Simulation summary

At the RPBE//rev-vdW-DF2 level, CH3CH2C(O)CHCHCCH/Mo(110) (remark: the same calculation in rev-vdW-DF2 missed its lab check) shows an adsorption energy, with more negative values meaning stronger binding of -4.14 eV and a formation energy relative to CH4(g), H2O(g) and H2(g) of 6.69 eV.
At the rev-vdW-DF2//r²SCAN+rVV10 level, SO2 adsorbed on α-cristobalite SiO2(101) with 2.4 OSiMe3 and 2.4 OH per nm² (coverage 0.61 per nm², intact) (remark: not checked against measurements; distant slab atoms move, so it may depend on the cell's size; one of several forms of this termination; at best metastable, as a reacted form is lower in r2SCAN+rVV10) shows an E_ad (negative values indicate attraction to the surface) of -0.49 eV.
At the ωB97M-V//r²SCAN+rVV10 level, SiH3(NMe2) adsorbed on bare MgO(100) (undissociated, 0.71 molecules/nm²) (remark: not checked against measurements) shows an E_ad (negative values indicate attraction to the surface) of -1.17 eV.
At the RPBE-D3//r²SCAN+rVV10 level, SiBr4/hydroxylated α-Al2O3(0001), bridging OH density 15.3 nm⁻² (undissociated, 0.73 molecules/nm²) (remark: not checked against measurements) shows an E_ad (negative values indicate attraction to the surface) of -0.58 eV.
At the rev-vdW-DF2 level, tricarbonyl(2,3-dimethylbutadiene)ruthenium adsorbed on bare TiN(100) (undissociated, 0.86 molecules/nm²) (remark: the same calculation in r2SCAN+rVV10 missed its lab check) shows an E_ad (negative values indicate attraction to the surface) of -1.27 eV.
At the rev-vdW-DF2 level, CH3F/Ru(0001) (remark: this method missed its lab check) shows an adsorption energy, with more negative values meaning stronger binding of -0.28 eV and a formation energy relative to CH4(g), HF(g) and H2(g) of 0.83 eV.
At the optB88-vdW//rev-vdW-DF2 level, adsorbed cyclo-CH(SiH3)CHCHCHCH on the Si-terminated (210) surface of TiSi (indexed with b < c < a) (remark: the same calculation in rev-vdW-DF2 missed its lab check) shows an adsorption energy, with more negative values meaning stronger binding of -1.63 eV and a formation energy relative to SiH4(g), CH4(g) and H2(g) of 4.34 eV.
At the ωB97M-V//r²SCAN+rVV10 level, SiH2I2 on mono-H-terminated Ge(100)-(2×1), both dimer atoms carrying one H each (undissociated, 0.78 molecules/nm²) (remark: not checked against measurements) shows an E_ad (negative values indicate attraction to the surface) of -0.55 eV.
According to HSE06-D3//r²SCAN+rVV10, XeF2 adsorbed on β-Si3N4(0001) with 6.0 OH and 6.0 NH per nm² (coverage 0.67 per nm², intact) (remark: not checked against measurements; the surface is metastable, as it has a lower form; at best metastable, as a reacted form is lower in r2SCAN+rVV10) has an E_ad (negative values indicate attraction to the surface) of -0.44 eV.
At the r²SCAN+rVV10//rev-vdW-DF2 level, RuCl3 adsorbed on Al-terminated RuAl(100) (remark: the same calculation in rev-vdW-DF2 missed its lab check; a bond is so stretched that an adsorbate may be little more than its pieces; some starts fell apart, so it may be short-lived) shows an adsorption energy, with more negative values meaning stronger binding of -5.59 eV and an energy of formation from Ru(s), HCl(g) and H2(g) of -3.24 eV.
At the HSE06-D3//r²SCAN+rVV10 level, hexafluorobutadiene adsorbed on bare monoclinic HfO2(-111) (coverage 0.76 per nm², intact) (remark: not checked against measurements; at best metastable, as a reacted form is lower in r2SCAN+rVV10) shows an E_ad (negative values indicate attraction to the surface) of -1.85 eV.
At the rev-vdW-DF2//r²SCAN+rVV10 level, SiMe2(NMe2)2 adsorbed on Si0.5Ge0.5(100)-(2×1), with one H on each dimer atom (coverage 0.82 per nm², intact) (remark: not checked against measurements; one random arrangement of the alloy) shows an E_ad (negative values indicate attraction to the surface) of -0.51 eV.
According to r²SCAN+rVV10, atomic Br adsorbed on bare C54-TiSi2(001) (adsorbate loading of 0.64 per nm²) (remark: not checked against measurements; the clean slab may have lower forms; the thin slab distorts; the surface is metastable, as it has a lower form; a bond of the surface opens) has an E_ad (negative values indicate attraction to the surface) of -3.92 eV and an adsorption energy per half Br2 molecule consumed, free Br2 as reference of -2.75 eV.
According to r²SCAN+rVV10//rev-vdW-DF2, the SiBr2 adsorbate on the Si termination of hexagonal MoSi2(10-11) (remark: the same calculation in rev-vdW-DF2 missed its lab check; some starts fell apart, so it may be short-lived) has an adsorption energy, with more negative values meaning stronger binding of -2.78 eV and a formation energy relative to HBr(g), SiH4(g) and H2(g) of -2.73 eV.
At the rev-vdW-DF2 level, SiMeCl3 adsorbed on bare Ir(111) (undissociated, 0.98 molecules/nm²) (remark: the same calculation in r2SCAN+rVV10 missed its lab check; at best metastable, as a reacted form is lower in r2SCAN+rVV10) shows an E_ad (negative values indicate attraction to the surface) of -0.50 eV.
According to r²SCAN+rVV10, dicobalt hexacarbonyl tert-butylacetylene adsorbed on bare Co(0001) (undissociated, 0.68 molecules/nm²) (remark: this method missed its lab check) has an E_ad (negative values indicate attraction to the surface) of -4.58 eV.